{"formula": "HfO2", "sg": "Pca21", "case": "Y_Hf–H_i, lowest-energy configuration for each charge state", "xc": "HSE06", "remark": "the supercell may bias an open shell's anisotropy; not checked against measurements", "formation energy shift per percent of tensile biaxial (001) strain, q = +1, at EF = EV [meV/%]": -146, "dE_f/dε (uniaxial stress ∥ [100], tensile ε > 0, q = +1, EF = E_VBM) [meV/%]": -25}